Simulation summary

[PBEsol] MgZn3S2Se2 in Pm: calculated direct band gap = 1.473 eV
[rSCAN] α-Ta5Si3 in I4/mcm, +2.4% biaxial strain in the (001) plane: density of states N(E) averaged over approximately E_F ± 0.4 eV = 0.352 states/eV per atom, strain energy = 24.04 meV atom⁻¹, average in-plane normal stress (+ tensile, − compressive) = 9.778 GPa